DFT results

formula	symmetry	theory	average electron effective mass [m₀]
Cu2K2Si3C	#107	HSE06 hybrid DFT	0.47